Calculated properties

When Ag$_2$Al$_2$SSe$_3$ (space group C2, no. 5) (uniaxial strain ε = +1.2% along [100]) is calculated with OFR2, the theoretical smallest direct gap is 1.552 eV.
When TaZrC (space group P31m, no. 157) (at the lattice parameters of TaNbC) is calculated with hybrid DFT (HSE06), the density of states within about 0.2 eV of the Fermi level is 0.414 states/eV per atom.
We ran DFT (r2SCAN) on Ag2GeSeTe2 (space group Cmc21) and found that its lattice constant a is 13.26 Å, its lattice constant b is 7.535 Å, its lattice constant c is 7.063 Å, its density is 5.860 g/cm³, its mean distance to the nearest neighbour is 2.560 Å and its mean distance from Ag to its 4 nearest neighbours is 2.758 Å.
When La3Cd2 (space group I4/mmm) is calculated with DFT (PBEsol), the volume is 29 Å³/atom.
When Hf$_5$ScRu$_4$Ga$_2$ (space group I4/mmm, no. 139) is calculated with DFT (r2SCAN), the density of states within about 0.4 eV of the Fermi level is 0.467 states/eV per atom, the highest zone-centre vibration of the computed cell is 266.0 cm⁻¹ and the energy of mixing from Sc3Ru2Ga and Hf3Ru2Ga in the P4/mmm structure is -17.77 meV/atom.
We ran SevenNet-l3i5 (machine-learned potential) on Ta$_3$W$_2$Ni (space group P4/mmm, no. 123) and found that its bulk modulus is 241 GPa.
When Hg$_3$Cd$_3$S$_5$Se (space group P3m1, no. 156) is calculated with DFT (PBEsol) (remark: without LO-TO splitting), the highest zone-center phonon is 289 cm-1.
When HfNi2Si2 (space group I4/mmm) (+2% uniaxial strain along [001]) is calculated with MS-B86bl, the volume is 13 Å³/atom.
When NaLi$_4$NBr$_2$ (space group R$\bar{3}$m, no. 166) is calculated with DFT (PBEsol), the volume is 16 Å³/atom.
When wurtzite-derived Mg$_2$PN$_3$ is calculated with PET-MAD-S 1.6+D3(BJ) (machine-learned potential), the formation energy is -1.2 eV/atom.
We ran DFT (r2SCAN) on GaAlB$_2$N$_4$ (space group R3m, no. 160) (at a pressure of 9 GPa) and found that its volume is 8 Å³/atom.
We ran DFT (PBEsol) on NiMoP$_2$ (space group P6$_3$/mmc, no. 194) and found that its volume is 13 Å³/atom.